DFT results

thermal ALD of Ru on Ru(10-15) using RuO4 and NH3, doses: 10 Pa for 2 s then 100 Pa for 10 s, with 5 s purges | a mean-field microkinetic model on optB88-vdW//rev-vdW-DF2 (worse than guessing on published processes) (remark: this model missed its lab check; every site acts as a step edge in the model) | T_min of the ALD window (scan range 50–400 °C): 250 °C | maximum deposition temperature within the ALD window, scanned from 50 to 400 °C: 375 °C
thermal ALD of Mo on Mo(110) from Mo(acac)3, then N2O, doses: 10 Pa for 2 s then 100 Pa for 10 s, with 5 s purges, acac: acetylacetonate | a mean-field microkinetic model on RPBE//rev-vdW-DF2 (worse than guessing on published processes) (remark: this model missed its lab check; the precursor already loosens a ligand as it lands; the model has no sink for the precursor's carbon, so any that stays limits growth; saturation is unsure, as dense layers rebuild the surface) | T_min of the ALD window (scan range 50–400 °C): 375 °C
thermal ALD of Ir on Ir(111) using IrCl(CO)3 and N2H4, doses: 10 Pa for 2 s then 100 Pa for 10 s, with 5 s purges | a mean-field microkinetic model on optB88-vdW//rev-vdW-DF2 (worse than guessing on published processes) (remark: this model missed its lab check; the model has no sink for the precursor's carbon, so any that stays limits growth) | T_min of the ALD window (scan range 50–400 °C): 100 °C
[RhCl(PF3)2]2 + O2 + NH3 thermal ALD of Rh on an Rh(111) substrate, reactants dosed in the order listed, doses: 10 Pa for 2 s then 100 Pa for 10 s then 100 Pa for 10 s, with 5 s purges | a mean-field microkinetic model on rev-vdW-DF2 (worse than guessing on published processes) (remark: this model missed its lab check; the film may be impure; by-products leave only because the model's crowding weakens their binding) | T_min of the ALD window (scan range 50–400 °C): 300 °C | maximum deposition temperature within the ALD window, scanned from 50 to 400 °C: 400 °C